{"compound": "Si at the Σ19 (116)[1-10] symmetric tilt grain boundary in bcc Mo", "system": "1.63 solute atoms per nm²", "method": "RPBE", "remark": "the same calculation in r2SCAN missed its lab check", "minimum segregation energy over all sites, relative to the most stable bulk Mo site (negative if bound) [eV]": -1.49}